Calculated properties

Co in fcc Cu at the Σ = 11 symmetric tilt boundary, GB plane (332), rotation axis [1-10], substitutional at a Cu site 3.3 Å from the GB plane, one solute per 1.20 nm² by r²SCAN (remark: this method missed its lab check) => impurity segregation energy with respect to the substitutional position in bulk Cu (negative = attractive) 0.00 eV